In4GaPAs4 (R3m) / PET-OMat-S (machine-learned potential) / enthalpy of formation: -0.24 eV per atom
hexagonal GaAlS₂ (P-6m2, hexagonal) / vdW-DF2 / enthalpy of formation: -0.98 eV per atom